First-principles data

cuprite Cu2O ((110) plane strained biaxially by +2.4%, remaining dimensions unchanged) was studied in rigid-ion Morse (force field), where its softest optical mode frequency at q = 0 (negative if unstable) equals 53.95 1/cm.

Ba3Ti2NbO9 (space group Cmmm, orthorhombic) was studied in MACE-MPA-0 (machine-learned potential), where its softest optical mode frequency at q = 0 (negative if unstable) equals -192.5 1/cm.

Hg4SSe2Te (space group P3m1) was studied in DFT (PBEsol), where its softest optical mode frequency at q = 0 (negative if unstable) equals 16.01 1/cm.

Within SevenNet-l3i5 (machine-learned potential), CaMg3O8 (space group R-3, rhombohedral) is found to have a softest optical mode frequency at q = 0 (negative if unstable) of 150.5 1/cm.

Z-phase NbCrN ((001) plane strained biaxially by -1.5%, remaining dimensions unchanged) was studied in DFT (PBE), where its softest optical mode frequency at q = 0 (negative if unstable) equals 140.0 1/cm.

BaFBr (space group F-43m) (at 4 GPa) was studied in DFT-LDA, where its softest optical mode frequency at q = 0 (negative if unstable) equals 98.95 1/cm.

InAlBi2 (space group Pmmm) was studied in PET-MAD-S 1.6 (machine-learned potential), where its softest optical mode frequency at q = 0 (negative if unstable) equals -26.83 1/cm.

GeMg2Se3 (space group P-3m1, trigonal) was studied in PET-OMat-S (machine-learned potential), where its softest optical mode frequency at q = 0 (negative if unstable) equals 54.36 1/cm.

Al7As6Sb (space group I-4m2, tetragonal) was studied in PET-OMAD-S (machine-learned potential), where its softest optical mode frequency at q = 0 (negative if unstable) equals 49.06 1/cm.

LiC (space group Immm, orthorhombic) (biaxially strained by -1% in the (001) plane) was studied in MACE-MPA-0 (machine-learned potential), where its softest optical mode frequency at q = 0 (negative if unstable) equals 255.4 1/cm.

RbPbBr2I (space group P4/mmm) was studied in PBE+D3(BJ), where its softest optical mode frequency at q = 0 (negative if unstable) equals -35.34 1/cm.

Mg4H7F (space group Amm2, orthorhombic) (-1% uniaxial deformation along [010]) was studied in DFT (PBEsol), where its softest optical mode frequency at q = 0 (negative if unstable) equals 123.9 1/cm, its relative permittivity εr (electronic contribution, averaged over directions) equals 3.660 and its n_avg (long-wavelength limit, mean over directions) equals 1.913.